Simulation summary

Al3PAs2 [P3m1], (11-20) surface, 5.9 Å film
functional: r2SCAN+D3(BJ)
electron affinity χ: 5.10 eV

1T-iron dichloride [P-3m1, trigonal], two-dimensional crystal, 3-layer-thick film
functional: PW91
DOS near EF (about ±0.2 eV): 0.762 states/eV per atom
spin polarization near the Fermi level: -100 %
largest single-site spin moment (m_max): 3.531 Bohr magnetons